Computed values

Formula  Symmetry  Theory  Result
L10 CoPt  -  PBEsol+DMFT  largest lasting moment of a d shell in the paramagnet 1.225 μB; largest instantaneous moment of a d shell 1.782 μB; mass enhancement of the quasiparticles 2.753
Ti₇W₆O₃₀  P3  DFT (r2SCAN)  volume 12.3 Å³ per atom